PBE0-D3(BJ) run on gas-phase reaction RuCp(allyl)(CO) → RuCp(CO) + allyl (remark: not checked against measurements) finished: bond dissociation enthalpy at 298 K = 348.5 kJ mol⁻¹, entropy of reaction, ΔS_rxn (T = 298 K, P = 1 bar) = 208 J/(mol K)
ωB97X-D3(BJ) run on gaseous AsHEt⁺, singlet, cation of: ethylhydridoarsenic finished: distance from the arsenic centre to a ligand hydrogen atom = 1.517 Å, distance from the arsenic centre to a ligand carbon atom = 1.924 Å, C–As–H interatomic angle = 94 °
HSE06 on r2SCAN+rVV10 geometries run on anatase-type TiO2 doped with 2 Ti-site Sc and 2 O-site F per 8 formula units, most stable arrangement identified, cell fully relaxed at 0 GPa (remark: the same calculation in r2SCAN+rVV10 missed its lab check; these methods wrongly put other TiO2 phases below rutile) finished: total energy with respect to the rutile phase = -40.5 meV per formula unit
LDA + Landauer transport run on hcp Ru(0001) / 14.7 O atoms per nm² / CsCl-type NiAl(110) junction, bottom layer first, 13 lower to 7 upper surface cells, strain at most 1.1%, close-packed rows parallel (remark: the same calculation in r2SCAN missed its lab check on sharp joins of pure metals; an idealized interface; its magnetic state is unsure; a lower structure may exist) finished: spin-up RA product = 5.40 fΩ m², RA of the spin-down channel alone = 5.40 fΩ m²
RPBE run on the fcc Cu(111) / 4 atomic planes of fcc Al(111) / fcc Cu(111) junction, listed from the bottom up, matched at 9:7:9 surface cells, strained by up to 1%, each crystal's close-packed rows turned from the last one's by 19° then 19°, the two leads aligned (remark: the same calculation in r2SCAN missed its lab check; an idealized interface) finished: work of adhesion between the Al and the upper Cu = 1.99 J/m²
HSE06 (partly with r2SCAN force constants) + T-matrix and Boltzmann transport run on ZnO, H interstitial (H_i), direction-averaged, q = +1, n_def = 1e20 cm⁻³, carrier-phonon scattering not included (remark: the same calculation in r2SCAN missed its lab check on dopants that give free carriers; the defect's scattering is probably a little low; rough, as an atom is too loosely held to be harmonic) finished: drop in κ_lat at T = 300 K = 42 %, 300 K thermal resistivity rise due to defects = 13 m K/kW
RPBE//rev-vdW-DF2 run on Mo(PhEt)2 adsorbed on Mo(110) precovered with 4.6 H per nm², 1.75 nm² cell, PhEt: ethylbenzene (remark: the same calculation in rev-vdW-DF2 missed its lab check on clean surfaces) finished: E_ads (negative if bound) = 0.50 eV, change in adsorption energy relative to the clean surface (positive = weaker binding) = 0.28 eV
ωB97M(2)//PBE0-D3(BJ) run on gas-phase reaction TiCl3(NEt2) → TiCl3(NHEt) + C2H4 (remark: not checked against measurements) finished: enthalpy of activation at 298 K (one step) = 288.2 kJ mol⁻¹